F/Ge(100)-(2×1) with F-Ge-Ge-F dimers, etch step F2(g) → F (on a further Ge and a further Ge) + F (on the site's own Ge), with the surface's Ge-Ge parted (the first reaction of F2 near the Ge-Ge back bond of (*Ge)GeF3; once the site has reacted with 2 F2), lateral cell size: 1.28 nm² by HSE06-D3(BJ)//r2SCAN+rVV10 (remark: not checked against measurements) -> adsorption energy E_ads before reaction (negative = exothermic) 0.00 eV, energy of reaction (infinitely separated reactants to product) -4.64 eV
GaN(10-10), otherwise clean, with a single Al in the closest top site of the same kind not bonded to the site, reaction NH3(g) + CH3* → NH2* + CH4(g) (exchange with a surface group; the molecule's H atom bonds to the surface group's C atom, and the rest of the molecule stays on the surface) at a surface Ga atom, neighbouring N atom carrying H, lateral cell area 1.32 nm² by HSE06-D3(BJ)//r2SCAN+rVV10 (remark: not checked against measurements) -> E_ads before reaction (negative = bound) -2.02 eV, energy change on going from the separated reactants to the separated products -0.69 eV, product-complex energy relative to the separated reactants (products adsorbed, not yet desorbed) -0.63 eV
α-cristobalite SiO2(101) surface with 4.9 NH2 groups per nm², etch step (*O)3Si(NH2) + HCl(g) → (*O)2SiCl(NH2) + *OH (HCl breaking the Si-O back bond), lateral cell size: 1.63 nm² by HSE06-D3(BJ)//r2SCAN+rVV10 with a ωB97M-V cluster correction (remark: not checked against measurements; a proton is already shared or passed in the adsorbed state; the surface is metastable, as it has a lower form) -> adsorption energy E_ads before reaction (negative = exothermic) -0.64 eV
GaN (10-10) surface, otherwise clean, reaction N2H4(g) + Cl* → N2H3* + HCl(g) (exchange with a surface group; the molecule's H atom bonds to the surface group's Cl atom, and the rest of the molecule stays on the surface) at a surface Ga atom, neighbouring N atom carrying H, lateral cell area 1.32 nm² by r2SCAN+rVV10 (remark: not checked against measurements) -> E_ads before reaction (negative = bound) -2.37 eV, energy change on going from the separated reactants to the separated products 0.40 eV
fluorine-passivated α-Al2O3(0001) with 10.2 fluorine atoms per nm², ligand transfer F* + TiCl4 → Cl* + TiFCl3, which hands Cl to a top Al atom (originally bonded to 2 O and 2 F; already with 1 Cl in place of as many F), in-plane supercell area: 1.37 nm2 by rev-vdW-DF2//r2SCAN+rVV10 (remark: not checked against measurements; the starting surface has a lower form) -> E_ads before reaction (negative = bound) -0.64 eV, energy change of reaction, separated reactants to products after desorption 1.04 eV
Si(100)-(2×1), with one H on each dimer atom, etch step (*Si)2(*SiH)Si• + CH2F2(g) → (*Si)2(*SiH)SiF + CH2F(g) (the dangling bond taking F from CH2F2), 1.18 nm² cell by HSE06-D3(BJ)//r2SCAN+rVV10 (remark: not checked against measurements) -> adsorption energy E_ads before reaction (negative = exothermic) -0.18 eV, ΣE(isolated products) − ΣE(isolated reactants) -0.48 eV, adsorbed product complex energy with respect to the isolated reactants -0.67 eV, desorption energy E_des of the volatile product 0.18 eV
clean Si(001)-(2×1), reaction SnH4(g) → SnH3* + H* (dissociative adsorption) at neighbouring atoms of two dimers in one row (bare Ge and bare Ge), 2.36 nm² simulation cell by RPBE//r2SCAN+rVV10 (remark: not checked against measurements) -> E_ads before reaction (negative = bound) -0.05 eV
β-Si3N4(0001) with NH2 at 6.0 × 10¹⁴ cm⁻² and NH at 6.0 × 10¹⁴ cm⁻², reaction N-H* + BMe3 → N-BMe2* + CH4 (first ligand exchange), computational cell spanning 1.50 nm^2 by HSE06-D3(BJ)//r2SCAN+rVV10 with a CCSD(T) cluster correction (remark: not checked against measurements) -> adsorption energy E_ads of the reactant (negative = exothermic) -0.96 eV, final-state energy with the by-product desorbed, referenced to the isolated reactants -1.50 eV, reaction energy ΔE from non-interacting reactants to adsorbed products, desorption not included -1.64 eV, E_des of the gas-phase product 0.14 eV
CdF2 (111) surface, ligand transfer F* + SiHCl(CH3)2 → Cl* + SiHF(CH3)2, which hands Cl to a top Cd atom (originally bonded to 7 F), in-plane supercell area: 1.50 nm2 by HSE06-D3(BJ)//r2SCAN+rVV10 (remark: not checked against measurements) -> E_ads before reaction (negative = bound) -0.55 eV, energy change of reaction, separated reactants to products after desorption -1.21 eV, final-state energy before desorption, relative to the separated reactants -1.63 eV, desorption energy of the volatile product 0.42 eV
HfO2(-111) (monoclinic, fluorinated surface, 18.3 F/nm²), ligand transfer F* + SiHCl(CH3)2 → H* + SiFCl(CH3)2, which hands H to a top Hf atom (originally bonded to 5 F and 3 O), in-plane supercell area: 1.31 nm2 by ωB97M-V//r2SCAN+rVV10 (remark: not checked against measurements; the starting site has a lower form; the surface is metastable, as it has a lower form) -> E_ads before reaction (negative = bound) -0.67 eV, final-state energy before desorption, relative to the separated reactants 0.19 eV, reaction energy with the surface in its lowest-energy configuration found, separated reactants to separated products 0.45 eV
amorphous HfOF2, ligand transfer F* + SiHCl(CH3)2 → Cl* + SiHF(CH3)2, which hands Cl to a top Hf atom (originally bonded to 6 F), in-plane supercell area: 1.39 nm2 by RPBE//r2SCAN+rVV10 (remark: not checked against measurements; one site of one small amorphous model) -> E_ads before reaction (negative = bound) 0.41 eV, energy change of reaction, separated reactants to products after desorption -0.03 eV, final-state energy before desorption, relative to the separated reactants 0.19 eV, desorption energy of the volatile product -0.22 eV
otherwise H-covered 4H-SiC(0001), reaction H(g) + SiH2Cl* → SiH2* + HCl(g) (abstraction by a radical) at a surface Si atom, a neighbouring Si bears H, 0.98 nm² cell by r2SCAN+rVV10 (remark: not checked against measurements) -> E_ads before reaction (negative = bound) -0.02 eV, energy change on going from the separated reactants to the separated products -0.21 eV, product-complex energy relative to the separated reactants (products adsorbed, not yet desorbed) -0.32 eV, desorption energy of the gas-phase product 0.11 eV
adsorbate-free rutile GeO2(110), etch step ClF3(g) → ClF2 (on 1 O) + F (on 1 Ge) (ClF3 breaking its Cl-F bond), lateral cell size: 1.07 nm² by HSE06-D3(BJ)//r2SCAN+rVV10 (remark: not checked against measurements; sensitive to the slab's thickness) -> adsorption energy E_ads before reaction (negative = exothermic) -0.79 eV, energy of reaction (infinitely separated reactants to product) -1.87 eV
Pt(111) clean surface, reaction N2H4 → NHNH2* + H* (dissociative adsorption), 1.07 nm² simulation cell by r2SCAN+rVV10 (remark: not checked against measurements; its electronic state is in doubt) -> E_ads before reaction (negative = bound) -1.71 eV, E_rxn (product vs. separated reactants) -1.41 eV, E_rxn at the most stable site found (product vs. separated reactants) -1.71 eV
hydroxylated monoclinic ZrO2(001), with 7.5 bridging OH per nm², reaction O-H* + AlCl3 → O-AlCl2* + HCl (first ligand exchange), 1.07 nm² cell by ωB97M-V//r2SCAN+rVV10 (remark: not checked against measurements) -> E_ads before reaction (negative = bound) -2.92 eV, energy change on going from the separated reactants to the separated products -2.02 eV, energy of the separated products relative to the separated reactants, at the best site found -2.51 eV, product-complex energy relative to the separated reactants (products adsorbed, not yet desorbed) -2.50 eV, desorption energy of the gas-phase product 0.48 eV
H-passivated Ge(001)-(2×1), reaction SnCl2(g) + H* → SnHCl2* (insertion in a surface bond) at a surface Sn atom next to Ge, 2.56 nm² simulation cell by rev-vdW-DF2//r2SCAN+rVV10 (remark: not checked against measurements) -> E_ads before reaction (negative = bound) -0.72 eV, E_rxn (product vs. separated reactants) -0.60 eV
CuCl(110), ligand transfer Cl* + Zn(CH3)2 → CH3* + ZnCl(CH3), which hands CH3 to a top Cu atom (originally bonded to 3 Cl), 1.60 nm² cell by rev-vdW-DF2//r2SCAN+rVV10 (remark: not checked against measurements; the whole slab distorted, so it may not be the real surface) -> E_ads before reaction (negative = bound) -0.47 eV, final-state energy before desorption, relative to the separated reactants -0.32 eV, reaction energy with the surface in its lowest-energy configuration found, separated reactants to separated products 0.09 eV
bare InN(11-20), reaction Mg(C5H5)2(g) → MgC5H5* + C5H5* (dissociative adsorption; MgC5H5 goes to the N atom and C5H5 to the In atom) at two top atoms that face each other across a trough (bare In and bare N), 1.40 nm² simulation cell by rev-vdW-DF2//r2SCAN+rVV10 (remark: not checked against measurements) -> E_ads before reaction (negative = bound) -1.73 eV, E_rxn (product vs. separated reactants) -0.62 eV
InP (110) surface, otherwise clean, reaction H2(g) + Cl* → H* + HCl(g) (exchange with a surface group; the molecule's H atom bonds to the surface group's Cl atom, and the rest of the molecule stays on the surface) at a surface In atom, neighbouring P atom carrying H, lateral cell area 1.47 nm² by ωB97M-V//r2SCAN+rVV10 (remark: not checked against measurements; that state lies past the path's highest saddle) -> E_ads before reaction (negative = bound) -0.17 eV
hydroxylated bixbyite In2O3(111), with 3.4 bridging OH per nm², reaction O-H* + InMe2(dmp) → O-InMe2* + NMe2Pr (first ligand exchange; dmp = 3-dimethylaminopropyl), 1.78 nm² cell by RPBE//r2SCAN+rVV10 (remark: not checked against measurements; a bond of the adsorbed molecule has already changed) -> E_ads before reaction (negative = bound) 0.68 eV
diamond (110) (H-terminated apart from the reacting site), reaction H(g) + F* → HF(g) (abstraction by a radical) at a surface C atom, neighbouring C atom carrying H, lateral cell area 1.07 nm² by ωB97M-V//r2SCAN+rVV10 (remark: not checked against measurements) -> E_ads before reaction (negative = bound) 0.02 eV, energy change on going from the separated reactants to the separated products -1.02 eV, product-complex energy relative to the separated reactants (products adsorbed, not yet desorbed) -1.07 eV, desorption energy of the gas-phase product 0.05 eV
hydroxylated β-Ga2O3(010), with 5.8 terminal OH and 5.8 bridging OH per nm², reaction O-GaEt2* + H2O2 → O-GaEt(OEt)* + H2O (oxidant's insertion; following O-H* + GaEt3 → O-GaEt2* + C2H6; the grafted Ga is bonded to one O and one OH of the surface), 1.37 nm² cell by r2SCAN+rVV10 (remark: not checked against measurements) -> E_ads before reaction (negative = bound) -1.21 eV, energy change on going from the separated reactants to the separated products -4.34 eV, energy of the separated products relative to the separated reactants, at the best site found -4.46 eV, product-complex energy relative to the separated reactants (products adsorbed, not yet desorbed) -4.98 eV, desorption energy of the gas-phase product 0.63 eV
clean monoclinic WO3(001) surface, etch step *W + *OH + HBr(g) → *W-Br + H2O(g) (HBr turning OH into H2O; once the site has reacted with 1 HBr), in-plane supercell area: 1.08 nm2 by r2SCAN+rVV10 (remark: not checked against measurements) -> E_ads before reaction (negative = bound) -0.60 eV, energy change of reaction, separated reactants to products after desorption 0.41 eV, final-state energy before desorption, relative to the separated reactants -0.81 eV